DFT results

Task: estimate the r²SCAN result for TiPtAl2 (P4/mmm, tetragonal).
Answer: formation energy per atom -0.8 eV per atom

Task: estimate the SevenNet-0 (machine-learned potential) result for CsBe4Sb3 (P4/mmm, tetragonal).
Answer: formation energy per atom 0.0 eV per atom

Task: estimate the PET-OMat-S (machine-learned potential) result for Rh4NiAg5 (P3m1, trigonal).
Answer: formation energy per atom 0.2 eV per atom

Q: What does PBEsol give for ordered Y2Hf0.5Ti1.5O7 (R-3m, rhombohedral)?
A: The formation energy per atom is -3.5 eV per atom.

Q: What does PBEsol give for ScCoBC (Pm, monoclinic) (Pm order with 33% unlike pairs)?
A: The formation energy per atom is -0.4 eV per atom.

Q: What does SevenNet-l3i5 (machine-learned potential) give for Ni2GaSnAl (P2/m)?
A: The formation energy per atom is -0.4 eV per atom.

Task: estimate the PBEsol result for HgVF6 (R-3, rhombohedral).
Answer: formation energy per atom -2.3 eV per atom

Task: estimate the SevenNet-l3i5 (machine-learned potential) result for HfCoSi (R-3m, rhombohedral).
Answer: formation energy per atom -0.5 eV per atom

Q: What does r2SCAN+rVV10 give for MnCoNiAu6 (Cm, monoclinic) (remark: doubtful: it includes the strain energy of another functional's geometry)?
A: The formation energy per atom is 0.0 eV per atom.

Q: What does SevenNet-0 (machine-learned potential) give for Sr2MgTe3 (P-3m1, trigonal) (P-3m1 order with 17% unlike pairs)?
A: The formation energy per atom is -1.4 eV per atom.

Task: estimate the r²SCAN result for LiCdSeH (R-3m, rhombohedral).
Answer: formation energy per atom -0.6 eV per atom

Task: estimate the HSE06 result for Ir7Ge (Fm-3m) (remark: doubtful: it includes the strain energy of another functional's geometry).
Answer: formation energy per atom 0.0 eV per atom